Computed values

compound & system & method & remark & result \\
\hline
monolayer ZrSe2 on a polar monolayer of α-In2Se3-type In2S3 & 1×1 on 1×1 cells, the polar layer strained to fit, the polar layer's dipole towards ZrSe2, which lies on its fourfold side & HSE06 on r2SCAN+rVV10 geometries & not checked against measurements & calculated band gap Eg 0.90 eV \\
ligand dissociation over Al-terminated Al3Ti(110) (*Ti(CH3CH(CH3)O) → *Ti + *CH3CH(CH3)O) & - & RPBE//rev-vdW-DF2 & the program warned about an electronic state & forward activation barrier from the adsorbed reactant 1.31 eV \\
β-Si3N4 & O-H pair (O_i–H_i), net spin moment: 0 μB for charge +1, 1 μB for charge 0 & HSE & one charge is never the lowest (negative U); such energies were too low in their lab check & vertical optical emission energy, conduction band to defect, charge +1 before capture 0.54 eV; E_opt (vertical), hole photoionization to the valence band from charge +1 5.22 eV \\
MgO & P substitutional on O (P_O), charge state -1, free-carrier scattering neglected & HSE06 (partly with r2SCAN force constants) + T-matrix and Boltzmann transport & the same calculation in r2SCAN missed its lab check on dopants that give free carriers; the defect's scattering is probably a little low & defect density required to reduce the lattice thermal conductivity by 10% at 300 K 2.1e+19 per cm³; defect density required to reduce the lattice thermal conductivity by 50% at 300 K 3.9e+20 per cm³ \\
amorphous InGaZnO4 & Zn atom (bonded to 3 O and 1 H; to 4 O without the defect; 1.68 Å from the defect) at interstitial H (charge -1; as H on metal; nearest metals Zn at 1.7 Å, Zn at 1.7 Å, In at 2.6 Å, Ga at 3.3 Å and Zn at 3.3 Å) & r²SCAN & such values missed their lab check; a learned potential made the glass; usually not the lowest form at this charge & ⁶⁷Zn quadrupolar coupling constant C_Q -10.8 MHz; EFG asymmetry parameter η 0.66 \\
amorphous indium gallium oxide with an atomic In:Ga ratio of 1:1 & O atom (bonded to 1 In and 2 Ga; 2.55 Å from the defect) at interstitial H (charge -1; as H on metal; nearest metals Ga at 1.7 Å, In at 2.0 Å, Ga at 2.7 Å, In at 3.3 Å and In at 3.3 Å) & r²SCAN & such values missed their lab check; a learned potential made the glass; usually not the lowest form at this charge & ¹⁷O quadrupole coupling C_Q (eQV_zz/h) 6.53 MHz; EFG asymmetry parameter η 0.32 \\
Si0.5Ge0.5(100)-(2×1) with the dangling bond of each dimer atom saturated by one H & inhibitor layer of aniline (bound by aniline → C6H6N* + H*, opening a bond of the surface), supercell area 1.22 nm², surface density 0.8 molecules per nm² & r2SCAN+rVV10 & this layer may not form & top of the occupied states of the slab on the absolute (vacuum) energy scale -5.00 eV; lowest unoccupied state of the slab, referenced to vacuum -3.29 eV \\
Si2H6* dissociation into SiH3SiH2* and H* on the Si-terminated C49-TiSi2(021) surface (a < c < b) & - & rev-vdW-DF2 & this method missed its lab check & forward activation barrier from the adsorbed reactant 0.08 eV; transition-state energy relative to the gas-phase reactant -0.30 eV \\